B diffusion along the Σ = 9 (221)[1-10] symmetric tilt boundary in body-centered cubic Mo was studied in RPBE (remark: the same calculation in r2SCAN missed its lab check), where its E_seg relative to the most stable bulk Mo site (negative = bound) equals -2.60 eV.